Computed values

Formula, Theory, Remark, ε_d − E_F of surface-layer Ta [eV], ε_d − E_F of surface-layer W [eV]
Ta(110) with W in a quarter of its top layer, r²SCAN+rVV10, the added element's arrangement is assumed, 1.19, 0.55